With PW91, we obtain for CdZnSe2 (R3m) a lowest ω$_{opt}$(Γ) (< 0 if imaginary) of 33.27 cm⁻¹.
With r²SCAN, we obtain for a two-dimensional structure of ordered AlTe$_{0.25}$Se$_{0.5}$S$_{0.25}$ (in-plane uniaxial ε = +4%, ⊥ shortest lattice translation) (remark: doubtful) an E$_{vac}$ − E$_{VBM}$ of 5.7 eV.